DFT results

PBE0-D3(BJ) on r²SCAN+rVV10 geometries run on amorphous SiOₓ with x = 1.75 (modelled as Si40O70), reaction Si-Si + HCl → Si-Cl + H-Si of one molecule with one Si-Si bond, mean over 3 typical bonds (remark: barely checked against measurements; the glass is a bond-switching model; probably about 0.2 eV too low, to judge by coupled cluster on molecules; many such bonds gave no path) finished: energy of the transition state with respect to the separated reactants (free molecule and glass) = 1.65 eV, E_act with respect to the molecule's most favorable state next to the bond = 1.88 eV
r²SCAN on r²SCAN+rVV10 geometries run on ZrSiO4 in the amorphous state, reaction Zr-O + NH3 → Zr-NH2 + H-O of one molecule with one Zr-O bond, at one 1.99 Å bond picked as typical, with the attacked Zr bonded to 6 O, and the leaving O to 3 Zr at angles of 107° and 119° to the bond (remark: barely checked against measurements; a learned potential made the glass; other bonds change too; probably about 0.2 eV too low, to judge by coupled cluster on molecules; the search is unsure in glasses with a metal; the attacked bond doesn't fully break) finished: energy of the transition state with respect to the separated reactants (free molecule and glass) = 2.18 eV, E_act with respect to the molecule's most favorable state next to the bond = 1.73 eV
r²SCAN on r²SCAN+rVV10 geometries run on SiO2 glass with six Si atoms per OH group (represented by Si36O75H6), reaction Si-OH + H2S → Si-SH + H2O of one molecule with one Si-OH bond, at one 1.61 Å bond picked for a low transition state, with the attacked Si bonded to 4 O, and the leaving O to 1 H and 1 Si at an angle of 125° to the bond (remark: barely checked against measurements; the glass is a bond-switching model; probably about 0.2 eV too low, to judge by coupled cluster on molecules; the highest of 2 saddles) finished: energy of the transition state with respect to the separated reactants (free molecule and glass) = 1.57 eV, E_act with respect to the molecule's most favorable state next to the bond = 1.68 eV
rev-vdW-DF2//r²SCAN+rVV10 run on hydroxylated wurtzite ZnO(10-10), with 3.0 terminal OH, 3.0 bridging OH and 3.0 H2O per nm², reaction O-H* + InMe3 → O-InMe2* + CH4 (first ligand exchange), 1.34 nm² cell (remark: r2SCAN+rVV10 missed its lab check on barriers) finished: transition state energy with respect to the isolated reactants = -0.24 eV, backward barrier from the adsorbed products = 1.85 eV
r²SCAN on r²SCAN+rVV10 geometries run on GeSe2 in the amorphous state, reaction Ge-Se + NH3 → Ge-NH2 + H-Se of one molecule with one Ge-Se bond, at one 2.4 Å bond picked as typical, with the attacked Ge bonded to 4 Se, and the leaving Se to 2 Ge at an angle of 101° to the bond (remark: barely checked against measurements; a learned potential made the glass; probably about 0.2 eV too low, to judge by coupled cluster on molecules; the highest of 2 saddles; a higher saddle may lie on the way) finished: energy of the transition state with respect to the separated reactants (free molecule and glass) = 1.66 eV, E_act with respect to the molecule's most favorable state next to the bond = 1.06 eV
r²SCAN+rVV10 run on hydrogenated amorphous silicon, with 10% H (modelled as H12Si108), reaction Si-H + H2S → Si-SH + H2 of one molecule with one Si-H bond, at one 1.5 Å bond picked as typical, with the attacked Si bonded to 1 H and 3 Si, and the leaving H to 1 Si (remark: barely checked against measurements; a learned potential made the glass; some cells of the glass have a lower form; probably about 0.2 eV too low, to judge by coupled cluster on molecules) finished: energy of the transition state with respect to the separated reactants (free molecule and glass) = 1.90 eV
r²SCAN+rVV10 run on amorphous SiOCN network in which 11% of the atoms are hydrogen (simulation cell Si40O40N18C10H14), reaction Si-N + H2S → Si-SH + H-N of one molecule with one Si-N bond, at one 1.75 Å bond picked for a low product, with the attacked Si bonded to 2 O and 2 N, and the leaving N to 3 Si at angles of 125° and 126° to the bond (remark: barely checked against measurements; the glass is a bond-switching model; probably about 0.2 eV too low, to judge by coupled cluster on molecules) finished: energy of the transition state with respect to the separated reactants (free molecule and glass) = 1.04 eV, E_act with respect to the molecule's most favorable state next to the bond = 1.59 eV
rev-vdW-DF2//r²SCAN+rVV10 run on α-quartz SiO2(0001) with 9.7 F per nm², etch step (*O)SiF3 + Cl(g) → *O• + SiClF3(g) (Cl• breaking the last Si-O back bond, from the Si side; once the site has reacted with 1 HF), 1.44 nm² cell (remark: r2SCAN+rVV10 missed its lab check on barriers; semilocal DFT tends to lower or remove radicals' barriers; without the halogen atom's spin-orbit coupling) finished: TS energy relative to separated reactants = 0.98 eV
HSE06-D3(BJ)//r²SCAN+rVV10 run on Si(111) capped by a monolayer of Cl, one on each topmost Si, etch step (*Si)3SiCl + Br(g) → (*Si)2SiBrCl + *Si• (Br• breaking the Si-Si back bond), 1.15 nm² cell (remark: this method missed its lab check on barriers; semilocal DFT tends to lower or remove radicals' barriers; without the halogen atom's spin-orbit coupling) finished: TS energy relative to separated reactants = 0.92 eV
rev-vdW-DF2//r²SCAN+rVV10 run on GaN(0001), with OH on three in four of the top Ga atoms and H2O on the rest, reaction O-H* + AlMe3 → O-AlMe2* + CH4 (first ligand exchange), 1.05 nm² cell (remark: r2SCAN+rVV10 missed its lab check on barriers; the polar slab has an unscreened field) finished: transition state energy with respect to the isolated reactants = -0.79 eV, backward barrier from the adsorbed products = 1.98 eV
r²SCAN+rVV10 run on B/P co-doped amorphous silica (3 B and 2 P per 14 Si, Si28B6P4O75 supercell), reaction P=O + HCl → P(Cl)-OH of one molecule with one P=O bond, lowest found in a search over such bonds (remark: barely checked against measurements; the glass is a bond-switching model; probably about 0.2 eV too low, to judge by coupled cluster on molecules; the molecule may have easier ways to react) finished: energy of the transition state with respect to the separated reactants (free molecule and glass) = 0.48 eV
r²SCAN on r²SCAN+rVV10 geometries run on porous organosilicate glass (SiCOH) with a CH3:Si ratio of 2:3 (Si27C18O45H54 model), reaction Si-CH3 + HBr → Si-Br + CH4 of one molecule with one Si-CH3 bond, at one 1.84 Å bond picked as typical, with the attacked Si bonded to 3 O and 1 C, and the leaving C to 3 H and 1 Si at angles of 110°, 110° and 112° to the bond (remark: barely checked against measurements; the glass is a bond-switching model; probably about 0.2 eV too low, to judge by coupled cluster on molecules) finished: energy of the transition state with respect to the separated reactants (free molecule and glass) = 1.83 eV, E_act with respect to the molecule's most favorable state next to the bond = 1.99 eV